Calculated properties

With HSE06 hybrid DFT, we obtain for Ni4Sr3BaSi4 [I4mm] (+2.25% biaxial strain parallel to (100), zero out-of-plane strain) an electronic DOS in a window of about ±0.4 eV centered on the Fermi energy of 0.539 states/eV per atom, a strain energy of 5.628 meV per atom and a mean in-plane stress σ_∥ (positive = tensile) of 1.356 GPa. With vdW-DF3-opt1, we obtain for BaZnO2 [R-3m] a calculated electronic band gap of 2.43 eV. With HSE06 hybrid DFT, we obtain for Ge3Si6C [Cm] (uniaxial strain ε = +1.5% along [001]) a calculated electronic band gap of 0.58 eV. With r2SCAN meta-GGA, we obtain for Ge3Si5C8 [P3m1] (remark: without LO-TO splitting) a highest-frequency Γ mode without LO–TO splitting of 931 cm-1. Calculations on Zn2SnSiSb3P [P1] with r2SCAN meta-GGA yield a heat of formation of -0.10 eV/atom. Calculations on SnPb2STe2 [Imm2] with r2SCAN meta-GGA yield a volume per atom of 31.5 Å^3/atom. Calculations on CrLi2OCl5 [Cm] with PET-OMat-S (machine-learned potential) yield a wavenumber of the lowest-lying optical phonon at the Brillouin zone centre (negative if imaginary) of 39.86 cm-1. With DFT-LDA, we obtain for P2Se5 [Fdd2] a calculated min. direct gap of 1.216 eV.